With PBE+D3(BJ), we obtain for a sheet of MnS2 [P-1] (2 layers) a calculated E_g^dir of 0.566 eV.
With PBE, we obtain for a film, in (101) orientation, of Ni-Fe compound NiFe (parent-cubic {111} orientation, thickness of about 10 Å, with replacement of the outermost iron by manganese) a mean nearest-neighbor separation of 2.479 Å, a height difference Δz between the highest and lowest atoms of 8.463 Å and a nearest-neighbour distance from a substitution site to the rest of the slab of 2.523 Å.
Calculations on the zirconium tantalum carbide ZrTa₄C₅ [R3̄m, #166] with r2SCAN yield an a-axis length of 3.186 Å and a cell length c of 39.07 Å.
Calculations on PbSSnTe [R3m, #160] with r2SCAN+rVV10 yield a calculated largest spacing between adjacent energy levels near the Fermi level of 0.301 eV and a calculated HOMO-LUMO gap of 0.301 eV.
Calculations on ordered In₀.₂₅Ga₀.₇₅As [Cm, #8] with WC (remark: doubtful: it includes the strain energy of another functional's geometry) yield a formation energy of -0.25 eV per atom.
Calculations on an atomically thin sheet of yttrium chloride YCl [R3̄m, #166] (2L) with r2SCAN+rVV10 yield an average DOS within approximately ±0.2 eV of the Fermi level of 1.803 states/eV per atom.
Calculations on neutral H in an interstitial position in tantalum molybdenum carbide TaMoC₂ [P6̄m2, #187] (36-site supercell, all Δμ = 0 relative to the elemental phases) with PBEsol yield a defect formation energy of -0.25 eV.
With MS2, we obtain for a neutral Hg vacancy in magnesium mercury nitride MgHg₂N₂ [P3̄m1, #164] (35-site supercell, all Δμ = 0 relative to the elemental phases) (remark: doubtful: it includes the strain energy of another functional's geometry) a defect formation energy of 1.15 eV.
Calculations on an atomically thin sheet of lead selenide PbSe [Cmcm, #63] (4L) with LDA yield an EA of 3.91 eV. When PbSe (Fm-3m) is measured, the electron affinity is 4.2 eV.
Calculations on a film, in (110) orientation, of V-Fe compound VFe (t ≈ 10 Å, outermost V atoms replaced with Ti) with PBEsol yield an average DOS within approximately ±0.2 eV of the Fermi level of 0.950 states/eV per atom, an electron spin polarization in an energy window around E_F of 19.55 % and a max. atomic spin moment m_s of 0.525 μ_B.
With PET-OMAD-S (machine-learned potential), we obtain for the (112̄0) ordered Cd₀.₅Hg₀.₅Se surface [P3m1, #156] (8.7 Å thick film) a specific surface energy of 0.22 J/m2.
With PBEsol, we obtain for the silver gold fluoride AgAuF₄ [I4/mcm, #140] (remark: doubtful) a relative permittivity ε_r (electronic contribution, averaged over directions) of 5.197 and a directionally averaged long-wavelength refractive index of 2.280.
With PBEsol, we obtain for a (100) slab of titanium nickel germanide TiNiGe₂ [Pmn2₁, #31] (7.8 Å thick film) an average DOS within approximately ±0.2 eV of the Fermi level of 0.596 states/eV per atom.
Calculations on ordered Ba₀.₅Ca₀.₅Zr₀.₅Ti₀.₅O₃ [F4̄3m, #216] with r2SCAN (remark: doubtful) yield an orientationally averaged effective hole mass (harmonic average) of 1.245 mₑ.
Calculations on the (001) Cr surface [Im3̄m, #229] (8.5 Å thick film) with PBEsol (remark: doubtful) yield an electron work function of 4.20 eV. Experimentally, Cr (bcc, Im-3m) has a work function of 4.6 eV.
Calculations on PtPdGeSi [Pmn21] with SevenNet-l3i5 (machine-learned potential) (remark: without LO-TO splitting) yield a maximum zone-center phonon frequency (no LO-TO splitting) of 359 1/cm.
Calculations on the (110) delta-NTi surface (10.5 Å thick film) with LDA yield an electron work function of 3.19 eV. In experiments on NTi (Fm-3m), the work function is 3.74 eV (approximate value).
With PBEsol, we obtain for the (010) orthorhombic MgN₂Si surface [Pna2₁, #33] (16.2 Å thick film) an ionization potential of 5.54 eV.
With PBE, we obtain for a (100) film of InBi (about 12 Å thick, with As for the outermost Bi) (remark: doubtful) an average DOS within approximately ±0.2 eV of the Fermi level of 0.350 states/eV per atom.
With r2SCAN, we obtain for an atomically thin sheet of Pt₂S₂Se₃SnTe a ΔE_mix vs. isostructural 2D SnPt₂S₂Se₄ and 2D SnPt₂S₂Te₄ of 5.685 meV/atom.
With r2SCAN+rVV10, we obtain for the (100) anti-Ruddlesden–Popper As₂Ca₄O surface [I4/mmm, #139] (11.2 Å thick film) a specific surface energy of 1.15 J/m2.
With MACE-MPA-0 (machine-learned potential), we obtain for the (110) fluorite-type H₂Lu surface [Fm3̄m, #225] (3.5 Å thick film) a specific surface energy of 1.03 J/m2.
With r2SCAN, we obtain for BaSrTi2O6 [Pmm2] an a-axis length of 3.943 Å, a unit-cell edge length b of 5.616 Å and a cell length c of 5.629 Å.
With PBE, we obtain for vanadium on the Nb site (site 5 of 7) in ordered Ta₀.₁₂₅Nb₀.₈₇₅N [Pmm2, #25] (14.3% V doping) an average DOS within approximately ±0.4 eV of the Fermi level of 0.233 states/eV per atom.
With PBE+D3(BJ), we obtain for an atomically thin sheet of ordered In₀.₅Ga₀.₅S₀.₅Se₀.₅ [R3m, #160] (2L) a mean nearest-neighbor separation of 2.508 Å, a height difference Δz between the highest and lowest atoms of 13.04 Å and a mean interlayer d-spacing of 8.025 Å.
With MACE-MPA-0+D3(BJ) (machine-learned potential), we obtain for a neutral Te vacancy (site 3 of 5) in Ga7Te10 [R32] (34-atom cell, Te-rich) a defect formation energy of 1.67 eV.
With PBEsol, we obtain for the (101) surface of CoNiSi4 [P4/mmm] (9.2 Å film) a specific surface energy of 1.52 J/m2.
With PET-MAD-S 1.6 (machine-learned potential), we obtain for ordered Sn₀.₂₅Ge₀.₅Si₁.₂₅C [Pm, #6] a Debye characteristic temperature from elastic data of 537.7 K.
With PBE, we obtain for the (11-20) surface of SnGe [P3m1] (4.3 Å film, hydrogen-capped) an ionization potential of 4.89 eV.
With PBE, we obtain for IrCu [P-6m2] an average DOS within approximately ±0.2 eV of the Fermi level of 1.164 states/eV per atom and a mean magnitude of the group velocity on the Fermi surface of 3.019 10⁵ m/s.
Calculations on the (100) surface of Zn3Ge [I4/mmm] (6.0 Å film) with r2SCAN (remark: doubtful) yield an average DOS within approximately ±0.2 eV of the Fermi level of 0.361 states/eV per atom.
With PET-MAD-S 1.6 (machine-learned potential), we obtain for the (001) η-AuSn₄ surface [Ccce, #68] (6.7 Å thick film) a specific surface energy of 0.41 J/m2.